Cu(110) + 1.4 N/nm² (adsorbed on the bare surface), 0.72 nm² supercell
functional: RPBE//r2SCAN+rVV10
remark: r2SCAN+rVV10 missed its lab check on level shifts
electron work function: 4.46 eV
change in surface work function compared with the surface before modification: 0.16 eV

gas-phase dissociative ionization e⁻ + RuCp(SiH3)(CO) → RuCp(SiH3)⁺ (rearranged) + CO + 2 e⁻
functional: ωB97M-V//ωB97X-D3(BJ)
remark: not checked against measurements
thermochemical threshold Eth(0 K): 9.06 eV

the reaction Ta(NH3)I4* → Ta(NH2)(HI)I3* on N-terminated ε-TaN(10-11)
functional: optB88-vdW//rev-vdW-DF2
remark: the same calculation in rev-vdW-DF2 missed its lab check; only an estimate, as no saddle converged
activation energy from the adsorbed reactant: 1.97 eV

AlN, As on the Al site, charge +1, spin 1/2, about Cs symmetry, nucleus: N with 3 Al at 1.88 to 1.91 Å and 1 As at 2.04 Å, with the most spin
functional: r2SCAN on HSE06 geometries
remark: this charge is never the stable one
CQ(¹⁴N): 2.23 MHz
atomic spin population (Voronoi partitioning): 0.258 electrons

amorphous In-Ga-Zn-O (In:Ga:Zn = 4:2:3), In atom (with a share of the trapped electrons; neighbours O at 2.05, 2.16, 2.20, 2.31 and 2.42 Å; nearest metal Zn at 2.98 Å; 2.14 Å from the defect) at an O vacancy holding one H (charge -1; as H on metal; the missing O was bonded to 1 In, 1 Ga and 2 Zn; nearest metals In at 1.4 Å, In at 2.1 Å, In at 2.1 Å, Zn at 3.0 Å and Ga at 3.4 Å)
functional: DFT-r2SCAN
remark: such values missed their lab check, which had only other elements; a learned potential made the glass; metals trap two of the electrons, and in HSE06 such forms are almost never as stable as charge +1
quadrupole coupling constant C_Q of ¹¹⁵In: -213 MHz
EFG asymmetry parameter η: 0.36

the reaction CF3C(O)2CHC(CF3)O* → CHC(CF3)O* + CF3C(O)O* on Ir(211)
functional: harmonic transition-state theory on rev-vdW-DF2
remark: this method missed its lab check on barriers
log10 kf(200 °C) in s⁻¹: 8.5
log10 kf(300 °C) in s⁻¹: 9.3
log10 kf(400 °C) in s⁻¹: 9.8
log10 of the backward rate constant in site⁻¹ s⁻¹ at 300 °C and unit coverages: -3.7

LaNi2Sn2 [I4/mmm, No. 139], geometry optimized at the r²SCAN level
functional: DFT-HSE06
a-axis ρ₀λ figure of merit in the constant-mean-free-path approximation: 14.4 ×10⁻¹⁶ Ω m²
ρ₀λ product along c (constant mean free path approximation): 10.1 ×10⁻¹⁶ Ω m²
ρλ product (constant mean free path, from the direction-averaged conductivity): 12.6 ×10⁻¹⁶ Ω m²

bixbyite In2O3 [Ia-3], vacancy of In, charge -2, spin 1/2, on the In site with 6 O at a mean 2.19 Å, about C1 symmetry, nucleus: O with 4 In at 2.17 to 2.26 Å, 2.73 Å from the atom with the most spin
functional: r2SCAN on HSE06 geometries
remark: this charge is never the stable one
¹⁷O quadrupolar coupling constant CQ: 1.87 MHz
atomic spin population (Voronoi partitioning): 0.054 electrons

reaction Ru(EtCp)(dmpd)* → Ru(cyclo[C(CHCH3)CHCHCHCH])(dmpd)* + H* on Ru(0001) precovered with 0.6 dmpd per nm², 1.59 nm² cell, dmpd: 2,4-dimethylpentadienyl
functional: optB88-vdW//rev-vdW-DF2
remark: the same calculation in rev-vdW-DF2 missed its lab check on clean surfaces' barriers; it binds differently on the clean surface
transition-state destabilization relative to the clean surface, both energies referenced to the gas (positive = less stable): 0.21 eV

O-vacancy defect near the interface of an amorphous HfO2 film on amorphous In3GaZn2O8, mixed In/Zn coordination (3 In, 1 Zn), 2.5 Å inside a-In3GaZn2O8 from interface 1
functional: DFT-HSE06
remark: one site in one model; shallow levels aren't counted; a lower structure may be missing
stable charge q between the valence and conduction band edges of a-In3GaZn2O8: 2 e

clean NiO(100) slab, reaction NiCl2(NMe3)2* + 2 H* (on O) → Ni vacancy holding 2 H + NiCl2(NMe3)2(g) at a top Ni atom (originally bonded to 5 O), 1.38 nm² supercell
functional: HSE06-D3(BJ)//r2SCAN+rVV10
remark: not checked against measurements
ΔE_des of the etch product: 2.07 eV

Al3Hf [I4/mmm, No. 139], N interstitial, D0_22 structure
functional: DFT-r2SCAN
remark: not checked against measurements
relative formation energy of N (most stable site = 0) under extreme Al-rich conditions, at which a native defect forms at no energy cost: 0.00 eV
relative formation energy of N (most stable site = 0) under extreme Hf-rich conditions, at which a native defect forms at no energy cost: 0.00 eV
ΔEf relative to the most stable N site (midpoint chemical potentials): 0.00 eV

Ti adatom on pristine freestanding monolayer h-BN, at the top of the penetration barrier
functional: r2SCAN+rVV10
sheet deformation energy: 12.40 eV

Ta2AlC [P6_3/mmc, No. 194], Co hopping between interstitial positions
functional: optB86b-vdW on r2SCAN geometries
remark: not checked against measurements
migration barrier within the (001) plane: 0.75 eV
upper bound on the migration barrier for three-dimensional diffusion: 6.25 eV
dissolution energy of Co at the rate-limiting saddle point (reference: bulk cobalt): 1.31 eV

amorphous InGaZnO4 (a-InGaZnO4), O atom (bonded to 1 In, 1 Ga and 1 Zn; 3.65 Å from the defect) at an O vacancy (charge 0; the missing O was bonded to 2 In and 2 Zn; nearest metals In at 1.4 Å, Zn at 1.8 Å, In at 2.4 Å, Zn at 2.8 Å and In at 3.8 Å)
functional: DFT-r2SCAN
remark: such values missed their lab check; a learned potential made the glass
¹⁷O QCC (C_Q): 5.09 MHz
EFG asymmetry parameter η: 0.24

Ta self-diffusion along the Σ5 (310)[001] symmetric tilt grain boundary in bcc Ta
functional: RPBE
remark: the same calculation in r2SCAN missed its lab check
Em^vac along [001] for Ta: 1.11 eV
Em^vac along [1-30] for Ta: 1.11 eV
self-interstitial migration barrier along [001] (Ta): 0.83 eV
self-interstitial migration barrier along [1-30] (Ta): 0.83 eV